First-principles data

[one-shot HSE06 on r2SCAN+rVV10 orbitals and geometries] a free-standing (211) film of 5 cation layers cut from antipolar orthorhombic (Pbca) ZrO2, indexed on a 10.1 × 5.3 × 5.1 Å cell, with 4 × (O replaced by NH) on each face per 91 Å² cell (remark: not checked against measurements; sensitive to the arrangement of H): ionisation energy change ΔIE from the bare film (bulk band-edge reference, two-face average) = -0.88 eV